Computed values

With r2SCAN meta-GGA, we obtain for MoCrB2 (space group I41md) a states at the Fermi level of 0.48 per eV per atom.
With r2SCAN meta-GGA, we obtain for HoIrSi (space group Pnma) a colour CIELAB (L*) of 70, a colour CIELAB (a*) of -1, a colour CIELAB (b*) of -1 and a colour CIELAB (C*) of 1.
With r2SCAN meta-GGA, we obtain for La4AgAl3 (space group P4/mmm) an interband ε2 (0.5 eV) of 31, an interband ε2 (0.75 eV) of 39, an interband ε2 (1 eV) of 33, an interband ε2 (1.25 eV) of 42, an interband ε2 (1.5 eV) of 35 and an interband ε2 (2 eV) of 23.
With r2SCAN meta-GGA, we obtain for Zr6Fe2Au (space group Immm) a nearest neighbours (Fe–Fe) of 2.42 Å, a nearest neighbours (Zr–Fe) of 2.58 Å and a nearest neighbours (Zr–Au) of 2.88 Å.